DFT results

| crystal | symmetry | system | functional | remark | result |
|---|---|---|---|---|---|
| BN | F-43m | interstitial Zn, neutral | HSE06 (partly with r2SCAN force constants) + T-matrix and Boltzmann transport | the same calculation in r2SCAN missed its lab check; rough, as it's largely extrapolated to long waves; from a small supercell, whose images affect the defect strongly | lattice thermal conductivity at 300 K (1e21 defects/cm³) 60.2 W/(m K) |
| 4H-silicon carbide | - | interstitial As atom (As_i), 4H polytype, neutral, 1 unpaired electron, direction-averaged | r2SCAN + T-matrix and Boltzmann transport | this method missed its lab check; leaves out scattering by the defect's spin or reorientation; rough, as it's largely extrapolated to long waves | lattice thermal conductivity at 300 K (1e21 defects/cm³) 51.5 W/(m K) |
| indium gallium zinc oxide | #160 | interstitial As atom (As_i), ordered cell, q = +3, no phonon-electron scattering, isotropic average | PBEsol (partly with r2SCAN force constants) + T-matrix and Boltzmann transport | the same calculation in r2SCAN missed its lab check on dopants that give free carriers; the defect's scattering is probably a little low; the real, disordered material conducts heat much less well; rough, as an atom is too loosely held to be harmonic | lattice thermal conductivity at 300 K (1e17 defects/cm³) 22.7 W/(m K); lattice thermal conductivity at 300 K (1e18 defects/cm³) 22.2 W/(m K); lattice thermal conductivity at 300 K (1e19 defects/cm³) 19.6 W/(m K); lattice thermal conductivity at 300 K (1e20 defects/cm³) 12.0 W/(m K) |
| β-gallium(III) oxide | - | W incorporated on the Ga sublattice (WGa), octahedral Ga site, charge state +2, 1 unpaired electron, no free-carrier scattering, direction-averaged | PBEsol (partly with r2SCAN force constants) + T-matrix and Boltzmann transport | the same calculation in r2SCAN missed its lab check on dopants that give free carriers; the defect's scattering is probably a little low; leaves out scattering by the defect's spin or reorientation | lattice thermal conductivity at 300 K (1e17 defects/cm³) 17.0 W/(m K); lattice thermal conductivity at 300 K (1e18 defects/cm³) 16.9 W/(m K); lattice thermal conductivity at 300 K (1e19 defects/cm³) 16.4 W/(m K); lattice thermal conductivity at 300 K (1e20 defects/cm³) 13.2 W/(m K); lattice thermal conductivity at 300 K (1e21 defects/cm³) 7.05 W/(m K) |
| zinc blende Ge0.5Si0.5 | #216 | Fe incorporated on the Si sublattice (FeSi), ordered configuration, -2 charge state, 4 unpaired spins, carrier scattering excluded, defect density 1e20 cm⁻³ | PBEsol (partly with r2SCAN force constants) + T-matrix and Boltzmann transport | the same calculation in r2SCAN missed its lab check on dopants that give free carriers; leaves out scattering by the defect's spin or reorientation; the real, disordered material conducts heat much less well; sensitive to a small gap between the defect's levels | lattice thermal conductivity at 300 K (free paths limited by boundaries to 20 nm) 6.81 W/(m K); lattice thermal conductivity at 300 K (free paths limited by boundaries to 100 nm) 13.0 W/(m K); lattice thermal conductivity at 300 K (free paths limited by boundaries to 1000 nm) 21.8 W/(m K) |
| wurtzite aluminum nitride | #186 | Ir incorporated on the Al sublattice (IrAl), q = -1, S = 3/2, n_def = 1×10²⁰ cm⁻³, without phonon–carrier scattering, orientational average | PBEsol (partly with r2SCAN force constants) + T-matrix and Boltzmann transport | the same calculation in r2SCAN missed its lab check on dopants that give free carriers; the defect's scattering is probably a little low; leaves out scattering by the defect's spin or reorientation | lattice thermal conductivity at 300 K (with only the defect's force-constant change) 143 W/(m K) |
| diamond-cubic Ge | Fd-3m | Te on Ge's site, neutral | r2SCAN + T-matrix and Boltzmann transport | this method missed its lab check; sensitive to a small gap between the defect's levels | lattice thermal conductivity at 300 K (1e17 defects/cm³) 60.3 W/(m K); lattice thermal conductivity at 300 K (1e18 defects/cm³) 59.7 W/(m K); lattice thermal conductivity at 300 K (1e19 defects/cm³) 54.9 W/(m K); lattice thermal conductivity at 300 K (1e20 defects/cm³) 37.3 W/(m K); lattice thermal conductivity at 300 K (1e21 defects/cm³) 15.1 W/(m K) |
| zinc blende ZnSe | - | H incorporated on the Se sublattice (HSe), +1 charge state, H displaced from the lattice site on relaxation, without phonon–carrier scattering | PBEsol (partly with r2SCAN force constants) + T-matrix and Boltzmann transport | the same calculation in r2SCAN missed its lab check on dopants that give free carriers; the defect's scattering is probably a little low | lattice thermal conductivity at 300 K (1e17 defects/cm³) 18.1 W/(m K); lattice thermal conductivity at 300 K (1e18 defects/cm³) 17.8 W/(m K); lattice thermal conductivity at 300 K (1e19 defects/cm³) 15.7 W/(m K); lattice thermal conductivity at 300 K (1e20 defects/cm³) 9.22 W/(m K); lattice thermal conductivity at 300 K (1e21 defects/cm³) 3.62 W/(m K) |
| zinc blende aluminum arsenide | #216 | Ni incorporated on the Al sublattice (NiAl), charge-neutral, N↑ − N↓ = 3 | r2SCAN + T-matrix and Boltzmann transport | this method missed its lab check; leaves out scattering by the defect's spin or reorientation | lattice thermal conductivity at 300 K (1e17 defects/cm³) 100 W/(m K); lattice thermal conductivity at 300 K (1e18 defects/cm³) 99.4 W/(m K); lattice thermal conductivity at 300 K (1e19 defects/cm³) 90.8 W/(m K); lattice thermal conductivity at 300 K (1e20 defects/cm³) 57.5 W/(m K); lattice thermal conductivity at 300 K (1e21 defects/cm³) 23.8 W/(m K) |
| wurtzite zinc oxide | - | Ag incorporated on the Zn sublattice (AgZn), defects of charge -1 at 1×10²⁰ cm⁻³, no scattering by free electrons or holes, mean over crystal directions | r2SCAN + T-matrix and Boltzmann transport | this method missed its lab check on dopants that give free carriers; the defect's scattering is probably a little low; rough, as an atom is too loosely held to be harmonic | lattice thermal conductivity at 300 K (free paths limited by boundaries to 20 nm) 8.94 W/(m K); lattice thermal conductivity at 300 K (free paths limited by boundaries to 100 nm) 15.2 W/(m K); lattice thermal conductivity at 300 K (free paths limited by boundaries to 1000 nm) 21.1 W/(m K) |
| wurtzite indium nitride | - | nitrogen monovacancy (V_N), defects of charge +1 at 1×10²⁰ cm⁻³, no scattering by free electrons or holes, mean over crystal directions | HSE06 (partly with r2SCAN force constants) + T-matrix and Boltzmann transport | the same calculation in r2SCAN missed its lab check on dopants that give free carriers; the defect's scattering is probably a little low; a lower structure may have been missed; this charge state may not be the stable one | lattice thermal conductivity at 300 K (free paths limited by boundaries to 20 nm) 9.60 W/(m K); lattice thermal conductivity at 300 K (free paths limited by boundaries to 100 nm) 17.9 W/(m K); lattice thermal conductivity at 300 K (free paths limited by boundaries to 1000 nm) 27.4 W/(m K) |
| bixbyite indium(III) oxide | #206 | interstitial Ni atom (Ni_i), q = +4, defect density 1×10²⁰ cm⁻³, without phonon-carrier scattering | HSE06 (partly with r2SCAN force constants) + T-matrix and Boltzmann transport | the same calculation in r2SCAN missed its lab check on dopants that give free carriers; the defect's scattering is probably a little low | lattice thermal conductivity at 300 K (with only the defect's force-constant change, as if it had no mass) 7.87 W/(m K) |